bare (111) slab of bixbyite-phase In2O3, surface O atom (bonded to 3 In; level with the surface's top heavy atom; one of 3 alike) by r2SCAN+rVV10 -> O-In bond length (min) 2.11 Å, longest O–In bond 2.15 Å